Simulation summary

Within PBE0-D3(BJ), the gas-phase reaction FeF3 → FeF2 + F is found to have a Fe-F distance to the leaving ligand in the reactant of 1.749 Å, a total Wiberg-Mayer bond order to the leaving ligand of 0.61, a relaxed force constant of the bond that breaks of 435 N/m, a Bader charge on the leaving ligand in the reactant of -0.66 e and an electronic dissociation energy to unrelaxed fragments of 408 kJ/mol.